First-principles data

monoclinic Na₂BeI₃Br (Cm) by DFT-LDA (remark: doubtful: it includes the strain energy of another functional's geometry) => formation energy -1.31 eV per atom
monoclinic CdCaSr₄O₆ (C2/m) by OFR2 => formation energy -2.56 eV per atom
orthorhombic MgCaSe₂ (Cmcm) by r2SCAN meta-GGA => formation energy -1.81 eV per atom
orthorhombic Zr₂CN (Pmma) by BEEF-vdW => formation energy -1.19 eV per atom
SC16 GaAs by r2SCAN meta-GGA => formation energy -0.29 eV per atom; vs experiment: GaAs (F-43m): formation enthalpy -17 kcal/mol (298 K)
orthorhombic VWTa₂S₈ (Pmm2) by HSE06+D3(BJ) => formation energy -1.18 eV per atom
monoclinic ZnPb₂S₃ (C2/m) by DFT (PBEsol) => formation energy -0.50 eV per atom
trigonal SnTiHfBa₃O₉ (P3m1) by DFT (PBEsol) => formation energy -2.99 eV per atom
Pb3CdS4 (C2/m) by DFT-LDA => formation energy -0.60 eV per atom
rhombohedral HgNiBa₂ (R3m) by PET-OMat-S (machine-learned potential) => formation energy -0.18 eV per atom
MgIn3Sc4Ni2 (Amm2) by r2SCAN+rVV10 => formation energy -0.37 eV per atom
monoclinic AgLa₂NaTe₄ (P2/m) by r2SCAN meta-GGA => formation energy -1.38 eV per atom
monoclinic Hg₄Mg₂SeS₅ (Cm) by HSE06 hybrid DFT => formation energy -0.68 eV per atom
monoclinic PbCa₂SrTe₂Se₂ (P2/m) by PET-MAD-S 1.6 (machine-learned potential) => formation energy -1.71 eV per atom
TiIrNiGe (I-4m2) by DFT (PBEsol) => formation energy -0.59 eV per atom
monoclinic AlIn₂NAs₂ (Cm) by r2SCAN meta-GGA => formation energy -0.39 eV per atom
hexagonal ZnTi₄C₂Sb (P6̄m2) by PET-OMat-S (machine-learned potential) => formation energy -0.63 eV per atom
monoclinic ZrHf₂S₂Se₂Te₂ (C2/m) by PET-OMat-S (machine-learned potential) (remark: doubtful: it includes the strain energy of another functional's geometry) => formation energy -1.25 eV per atom
Fr2Ag3I2Br3 (C2/m) by r2SCAN meta-GGA => formation energy -1.10 eV per atom
rhombohedral RhLaH₆ (R3̄m) by DFT-LDA => formation energy -0.62 eV per atom
orthorhombic CdPd₃ (Pmm2) by HSE06 hybrid DFT => formation energy -0.35 eV per atom
ScGeSbSe4 (R3m) by rVV10 => formation energy -0.75 eV per atom
rhombohedral MgBa₄Te₅ (R3̄m) by PET-OMat-S (machine-learned potential) => formation energy -1.55 eV per atom
orthorhombic Cd₂LaCaSi₂ (Imm2) by DFT (PBEsol) => formation energy -0.43 eV per atom
Hg4SSe2Te (R3m) by MS1 => formation energy -0.18 eV per atom
Hf3WCN3 (Amm2) by HSE06 hybrid DFT => formation energy -1.18 eV per atom
Sn3GeSi6 (R3m) by DFT (PBEsol) => formation energy 0.14 eV per atom
1T-MnSe₂ by HSE06 hybrid DFT (remark: doubtful: it includes the strain energy of another functional's geometry) => formation energy -0.52 eV per atom; vs experiment: MnSe2 (Pa-3): formation enthalpy -40 kcal/mol
rhombohedral HfMgN₂ (R3̄m) by DFT-LDA => formation energy -1.82 eV per atom
Al3B2Sb5 (R3m) by HSE06 hybrid DFT (remark: doubtful: it includes the strain energy of another functional's geometry) => formation energy 0.16 eV per atom
orthorhombic TiLi₂K₂S₄ (C222) by DFT (PBEsol) => formation energy -1.39 eV per atom
tetragonal Cd₄Sr₂Ba₂Si₃Ge (I4mm) by BLYP (remark: doubtful: it includes the strain energy of another functional's geometry) => formation energy -0.31 eV per atom